DFT results

Formula, Symmetry, Case, Theory, Remark, Result, lab value
ordered PtS1.75Te0.25, R3m, -, PET-MAD-S 1.6 (machine-learned potential), -, enthalpy of formation -0.47 eV/atom, -
K2CdThTe3S, Pm, -, r2SCAN+D4, doubtful: the cell and its end members may not have kept one structure, mixing energy relative to K2CdThTe4 and K2CdThS4 in the P2/m structure 14.45 meV/atom, -
RhRuAl2, Fm-3m, -, HSE06, -, computed band gap 0.00 eV, -
ZrPd2Au, Fmmm, -, AM05, -, computed band gap 0.00 eV, -
CaCu4As2, R-3m, +4.5% shear strain between [0001] and [1-100], PBEsol, -, computed band gap 0.00 eV, -
Bi4P2S3, P-3m1, on the lattice of Bi4As2S3, r2SCAN+D3(BJ), without LO-TO splitting, highest Γ-point phonon frequency 268 cm^-1, -
YIrP2, I-4m2, on the lattice of YNiP2, PBEsol, -, lowest Γ-point phonon frequency excluding acoustic modes (imaginary reported as negative) 135.2 cm^-1, -
TaCuGeSi, P4/nmm, on the lattice of HfCuGeSi, HSE06, -, N(E) within ~0.2 eV of E_F 0.207 states/eV per atom, -
La2Rh4NiPtB2, I4/mmm, -, v2-sregTM, -, N(E) within ~0.2 eV of E_F 0.138 states/eV per atom, -
Cu2SnCl6, R-3, -, PET-OMat-S+D3(BJ) (machine-learned potential), -, lowest Γ-point phonon frequency excluding acoustic modes (imaginary reported as negative) 60.01 cm^-1, -
IrAu3, I4/mmm, -, RPA@r2SCAN, -, enthalpy of formation 0.37 eV/atom, -
Pb2CdS3, Immm, "+4.5% biaxial strain in the (001) plane, other dimensions held", PET-MAD-S 1.6 (machine-learned potential), -, ΔE vs. the undeformed cell 38.49 meV/atom; average in-plane stress (tensile positive) 5.052 GPa, -
Al5N2As3, R3m, -, LDA, -, N(E) within ~0.2 eV of E_F 0.083 states/eV per atom, -
K2TlVSe4, I-42m, -2% uniaxial strain along [001], AK13, -, computed band gap 1.79 eV, -
Ca2CuInS4, I-42m, -, PET-MAD-S 1.6 (machine-learned potential), -, enthalpy of formation -1.36 eV/atom, -
ordered In0.4Ga0.6P0.6As0.4, R3m, +1.5% biaxial strain in the (11-20) plane, r2SCAN, -, lattice strain perpendicular to the (11-20) planes -0.831 %, -
ScInZnSe3, Cmcm, -1% biaxial strain in the (010) plane, PBEsol, without LO-TO splitting, highest Γ-point phonon frequency 265 cm^-1, -
AgAlTe2, I-42d, +0.8% uniaxial strain along [110], HLE16, -, computed E_g^dir 1.878 eV, "unstrained AgAlTe2 (chalcopyrite, I-42d): band gap 2.27 eV (direct)"
SrLaPd2Sb2, P-3m1, -, vdW-DF, without LO-TO splitting, highest Γ-point phonon frequency 177 cm^-1, -
chalcopyrite ZnSnN2, I-42d, -, r2SCAN+D3(BJ), -, volume per atom 13.3 Å3/atom, -
BaLaAuTe3, Cmcm, -, HSE06, -, cell parameter a 4.572 Å; unit cell dimension b 15.16 Å; c lattice constant 11.80 Å; theoretical density 6.947 g cm⁻³; mean nearest-neighbour distance 2.980 Å, -
Li2ZnSnSTe3, Cm, -, PET-OMat-S (machine-learned potential), -, G_Hill 14.21 GPa; VRH Young's modulus 36.80 GPa; Poisson's ratio from the Hill-averaged bulk and shear moduli 0.294; longitudinal wave speed c_L in a polycrystal 3.331 km s⁻¹; transverse acoustic velocity v_T in polycrystalline form 1.798 km s⁻¹; θ_D^el 194.6 K, -
MgSnPBi, I2_12_12_1, -, M06-HF, -, computed band gap 4.24 eV, -
NaHS, I4/m, "+2.4% biaxial strain in the (001) plane, other dimensions held", r2SCAN, -, static relative permittivity 9.1, -
MgCd2SbClI2, Pm, -, PBEsol, -, bulk elastic modulus 17 GPa, -
ZnCuP, P-62m, -, PET-OMAD-S (machine-learned potential), -, elastic stiffness constant C11 177.4 GPa; elastic stiffness constant C12 96.66 GPa; elastic stiffness constant C13 82.45 GPa; elastic stiffness constant C33 164.4 GPa; elastic stiffness constant C44 -15.88 GPa, -
RbBrF2, P6_3/mmc, +1% biaxial strain in the (0001) plane, HISS, -, volume per atom 27.7 Å3/atom, -
NiAu3, P6_3/mmc, -, OFR2, -, N(E) within ~0.2 eV of E_F 0.611 states/eV per atom; energy per atom referenced to the P4/mmm structure 52.07 meV/atom, -
In, I4/mmm, -, HSE06, -, N(E) within ~0.2 eV of E_F 0.374 states/eV per atom; ⟨v_F⟩ 17.48 10⁵ m/s, -
Ti4NiAg, P4/mmm, on the lattice of Ti4NiCu, r2SCAN, without LO-TO splitting, highest Γ-point phonon frequency 347 cm^-1, -
Mo2VSi6, C222, on the lattice of Ti2VSi6, r2SCAN, -, electrical resistivity at 300 K 40.6 micro-ohm cm, -
Sc2PdZn, P4/mmm, -, BEEF-vdW, -, computed band gap 0.00 eV, -